Q: What does HISS give for N on Si's site with added H near the interface of pseudomorphic Si0.75Ge0.25 on Si(001) (7.2 Å into the Si from interface 1) (remark: one site in one model; not checked against measurements)?
A: The passivation reaction energy (negative if exothermic) exchanging atoms with H2 molecules (Fermi level at mid-gap of Si0.75Ge0.25) is -0.73 eV.

Q: What does RPBE on rescaled PBEsol geometries give for the (221) surface of TiN (Fm-3m) (unreconstructed, vicinal to Ti-ended (111), second lowest-energy edge termination in PBEsol at midway chemical potentials, whose least coordinated atom is Ti with 2 neighbours, with 0.33 fewer N atoms per period than the crystal and its terraces would have) (remark: not checked against measurements)?
A: The work function is 3.81 eV.
Measurements on TiN (Fm-3m) find a work function of 3.75 eV.